At the PBEsol level, YSc4Zr [Amm2] shows a formation energy from the elements of 0.01 eV per atom.
According to r²SCAN, perovskite CaNbO3 has an intrinsic London penetration depth from r²SCAN, with any correction for spin-orbit coupling of 56 nm, a ξ_clean (r²SCAN, incl. spin-orbit coupling correction, if any) of 3171 nm, a λ⟨ω²⟩ (r2SCAN, with any SOC correction) of 654 meV² and an ω_log (r2SCAN, with any SOC correction) of 34.1 meV.
According to r²SCAN, monoclinic magnesium tungsten oxide has a maximum zone-center phonon frequency without the nonanalytic correction of 921 cm⁻¹, a Raman shift of the strongest line from 120 to 400 cm⁻¹ of 360 cm⁻¹, an absolute Raman efficiency of the dominant line in the 120–400 cm⁻¹ window of 101.5 10⁻⁹ per cm and steradian, a Raman area ratio A_peak/A_total (strongest peak within 120–400 cm⁻¹ over full spectrum) of 9 % and a total Raman scattering efficiency in the 120–400 cm⁻¹ range (excluding LO modes) of 240.2 10⁻⁹ per cm and steradian. In experiments on it, the highest zone-centre phonon is 916.8 cm⁻¹ (wolframite, 298 K, highest Raman-active mode, Ag; infrared modes not listed, Raman spectroscopy).
According to r2SCAN+U, orthorhombic neodymium orthoferrite has a min ω_opt(Γ) of 90 cm⁻¹.